Formula, Symmetry, Theory, Remark, Formation energy referenced to the I4/mcm phases of SrTiO₃ and BaTiO₃ [meV atom⁻¹]
cubic ordered Ba₀.₅Sr₀.₅TiO₃, "Fm-3m, cubic", PBE, doubtful: the cell and its end members may not have kept one structure, 7.655